| compound | system | theory | effective coordination of Zr atoms | average bond length of Zr [Å] | effective coordination of O atoms | average bond length of O [Å] |
|---|---|---|---|---|---|---|
| polar Pca2₁ orthorhombic ZrO2 | lattice-matched to the polar phase's (001) plane under +1% biaxial strain, in its own preferred orientation by energy | r²SCAN+rVV10 | 6.7 | 2.151 | 3.4 | 2.150 |